a-InGaZnO$_{4}$ model prepared by cooling at 270 K/ps, Zn atom (neighbours O at 1.88, 1.88 and 2.00 Å; nearest metal Ga at 3.11 Å; 2.64 Å from the defect) at interstitial H (charge +1; as a hydroxyl; nearest metals Zn at 2.6 Å, In at 2.6 Å, In at 2.7 Å, Ga at 3.4 Å and Ga at 3.4 Å) by r2SCAN (remark: such values missed their lab check; a learned potential made the glass) → C_Q (e²qQ/h) of ⁶⁷Zn 44.3 MHz, asymmetry parameter of the nuclear quadrupole interaction 0.70